Computed values

We ran r²SCAN on the P-O pair (P_{Si}–O_{i}) in 4H-SiC (4H, q = -1, Si site (4 × C at 1.88–1.89 Å)) (remark: such values missed their lab check) and found that its carbon 1s initial-state chemical shift in binding energy, referenced to the perfect lattice and averaged over the 2 atoms in the lower-valued of 2 distinct sets lying 1.9 Å from the centre of the defect is -0.17 eV, its C 1s BE shift vs. defect-free bulk in the initial-state approximation (single atom 1.9 Å from the defect centre, higher-valued of 2 environments at this distance) is -0.13 eV, its initial-state EB(defective) − EB(pristine) for Si 2p, averaged over 3 atoms 2.3 Å from the defect center is -0.26 eV, its initial-state shift in C 1s core-electron binding energy (ΔCEBE) from its perfect-crystal value, for a single atom 2.8 Å from the defect center is 0.11 eV, its initial-state EB(defective) − EB(pristine) for C 1s, averaged over 3 atoms 2.9 Å from the defect center is -0.98 eV and its initial-state EB(defective) − EB(pristine) for Si 2p, averaged over 4 atoms 3.3 Å from the defect center is -0.36 eV.